Calculated properties

amorphous form of Ga2O3, Ga atom (bonded to 4 O; 3.32 Å from the defect) at an O vacancy (charge +2; the missing O was bonded to 3 Ga; nearest metals Ga at 1.7 Å, Ga at 2.0 Å, Ga at 2.8 Å, Ga at 3.3 Å and Ga at 3.3 Å)
functional: LAK on r²SCAN geometries
remark: such values missed their lab check; a learned potential made the glass; includes a lasting rearrangement of the glass
⁷¹Ga C_Q: 11.5 MHz

In-Ga-Zn oxide (amorphous, 3:1:1 metal atomic ratio), Ga atom (bonded to 4 O and 1 H; to 6 O without the defect; 2.14 Å from the defect) at an O vacancy holding two H (charge 0; as two H on metals; the missing O was bonded to 1 In and 2 Ga; nearest metals Ga at 2.0 Å, Ga at 2.2 Å, In at 2.7 Å, In at 3.4 Å and In at 3.6 Å)
functional: LAK on r²SCAN geometries
remark: such values missed their lab check; a learned potential made the glass
⁷¹Ga C_Q: 30.9 MHz

In-Zn-O in the amorphous phase (In:Zn at. ratio 1:5), Zn atom (bonded to 4 O; 3.65 Å from the defect) at interstitial H (charge +1; as a hydroxyl; nearest metals Zn at 2.3 Å, Zn at 2.4 Å, In at 2.5 Å, In at 2.7 Å and Zn at 2.9 Å)
functional: r²SCAN
remark: such values missed their lab check; a learned potential made the glass
zinc-67 quadrupolar coupling C_Q: 13.1 MHz
quadrupolar asymmetry: 0.46

AlN, rhenium on the aluminum site (Re(Al)), charge +4, atom: N with 1 Re at 1.83 Å and 3 Al at 2.07 to 2.08 Å, 1.8 Å from the defect
functional: r²SCAN
N Bader charge q (ground state): -1.67 e
Δq_Bader(N) relative to the pristine bulk: 0.73 e

extra H atom at an interstitial site near the amorphous Al2O3/amorphous Si3N4 interface, 2.4 Å into the amorphous Si3N4 from interface 2, bonded to 1 N at charge +1, bonded to 1 Si at charge -1
functional: r²SCAN
remark: one site in one model; not converged with the cell's size; its depth differs with its charge; the same calculation in HSE06 missed its lab check
Fermi level above the amorphous Si3N4 VBM at which charge states +1 and -1 have equal formation energy: 1.76 eV

Al(CH3CH(CH2)CH3)2Cp adsorbed on Al/Ru-terminated RuAl(110)
functional: rev-vdW-DF2
remark: an adsorbate's ring lies on the surface, and has nearly left its metal
longest C-C bond length in the adsorbate: 1.54 Å

pair of H atoms in an O vacancy of amorphous InGaZnO4 (cooling rate 270 K/ps), mean over sites
functional: r²SCAN + transition-state theory
remark: a learned potential made the glass; not checked against measurements; in r2SCAN it would probably ionise first at some sites
log10 rate constant (s⁻¹) for the lowest-barrier conversion of two metal-bound H into one metal-bound H and a hydroxyl, q = 0, T = 100 °C: -1.7
log10 rate constant (s⁻¹) for the lowest-barrier conversion of two metal-bound H into one metal-bound H and a hydroxyl, q = 0, T = 250 °C: 2.6
log10 rate constant (s⁻¹) for the lowest-barrier conversion of two metal-bound H into one metal-bound H and a hydroxyl, q = 0, T = 400 °C: 5.1

GaN, tin–manganese defect pair (Sn(Ga)–Mn(Ga)), net spin 4 μB at charge +1 and 5 μB at charge 0
functional: r²SCAN + one-dimensional multiphonon theory with HSE06 coupling
remark: other routes probably dominate; such values missed their lab check badly, and real capture can be far faster
σn (direct multiphonon, 300 K, q = +1): 8.4e-17 cm²

the gas-phase protolysis Ta(CH3)3Cl2 + HBr → Ta(CH3)3BrCl + HCl
functional: r²SCAN-D4//ωB97X-D3(BJ)
remark: the same calculation in ωB97M-V missed its lab check on activation energies
enthalpy of activation at 298 K (singlet pathway, from separated reactants): 38.2 kJ/mol

a Si dangling bond (backed by two C and one O) near the interface of SiO2 on 3C-SiC(001), 0.8 Å into the 3C-SiC from interface 1
functional: HISS
remark: one site in one model; the same calculation in HSE06 failed its lab check
effective U for charge state 0: 1.14 eV

gaseous IrCl, name: iridium monochloride
functional: binary-encounter-Bethe (BEB) theory on Hartree-Fock orbitals with an ωB97M-V threshold
remark: not checked against measurements; its ionization threshold is unsure
total ionization cross section at an incident electron energy of 10 eV: 0.0788 Å²

first intermediate (INT1) in the aqueous reaction of HF with Si(NH2)3-NH2 (silicon nitride cluster model, Si-N scission), 1 further explicit water, etchant at 1 mol/L, associative path; at this point: adduct
functional: B3LYP-D4/C-PCM
Si–N distance to the leaving group: 1.766 Å
d(Si–F) of the new bond: 1.716 Å
bond angle between the newly attached and departing groups: 92 °